First-principles data

rock-salt MgS (Fm-3m, no. 225) by PBE => conduction-band effective mass 0.34 m0
ClFRb2 (P4/mbm, no. 127) by PBE => conduction-band effective mass 0.45 m0
HfO13Pb4Sb2Sn (Cm, no. 8) by LDA => conduction-band effective mass 0.31 m0
InGaS2 (R3m) by PBE+D3(BJ) => conduction-band effective mass 0.16 m0
BiSb3Se2Te4 (Pm, no. 6), sheet, 1-layer slab by PBEsol+D3 => conduction-band effective mass 0.10 m0
InS (P63/mmc, no. 194), sheet, 1-layer slab by PBE+D3(BJ) => conduction-band effective mass 0.25 m0
Cu3TaSeS3 (R3m) by LDA => conduction-band effective mass 1.20 m0
BrNZr (Pmmn, no. 59), sheet, layer count 2 by r2SCAN+D3(BJ) => conduction-band effective mass 0.34 m0
ordered Mg0.75Zn0.25Se (P-43m, no. 215) by PW91 => conduction-band effective mass 0.17 m0
ordered Ge1.5Sn0.5SiN4 (Pm, no. 6) by PBE => conduction-band effective mass 0.29 m0
TlInTe5 (I-4) by LDA (VWN) (remark: doubtful) => conduction-band effective mass 0.14 m0
ordered Sn0.375Si0.625 (P-43m, no. 215) by PBEsol => conduction-band effective mass 0.17 m0
Cd3Mg3SeTe5 (Cm, no. 8) by LDA => conduction-band effective mass 0.11 m0
H4K2NP (Pm, no. 6) by PBEsol => conduction-band effective mass 0.42 m0
ordered W0.5Mo0.5O3 (P4cc, no. 103) by LDA (remark: doubtful) => conduction-band effective mass 0.23 m0
Ga2Al2GeO8 (C2/m) by PBEsol => conduction-band effective mass 0.34 m0
BaHfO6Sc2 (Pmc21, no. 26) by PBEsol => conduction-band effective mass 1.28 m0
ordered Hf0.5Ti0.5Si4C5 (Cm, no. 8) by revPBE => conduction-band effective mass 0.38 m0
Pd3P2S8 (P-3m1), sheet, 2 layers by LDA => conduction-band effective mass 2.09 m0
NaO2Sb (C2/c, no. 15) by vdW-DF-cx => conduction-band effective mass 0.42 m0
Bi3SbSn4O14 (R-3m) by LAK => conduction-band effective mass 0.41 m0
Ba2Sr3Ta2Nb2O15 (P3m1) by PBEsol => conduction-band effective mass 0.76 m0
Hf2ZrTiS8 (P2/m) by r2SCAN+D3(BJ) (remark: doubtful) => conduction-band effective mass 0.77 m0
AlGaS3 (R3c, no. 161) by PBEsol => conduction-band effective mass 0.17 m0